PBEsol gives 3C-SiC in F-43m a lattice constant a of 4.364 Å. Experimentally, it has a = 4.36 Å (3C, 298 K). PBE gives monoclinic ordered In₀.₄Ga₀.₂Al₀.₄As in Cm a lattice constant a of 13.86 Å, a lattice constant b of 4.177 Å, a lattice constant c of 10.23 Å, a density of 4.686 g/cm³, a mean distance to the nearest neighbour of 2.518 Å and a β of the conventional cell of 119.4 °.